Q: What does r2SCAN+rVV10 give for a statistically disordered mixed crystal of Mg₀.₅Cd₀.₅Se (P6₃mc)?
A: The formation energy is -1.09 eV atom⁻¹.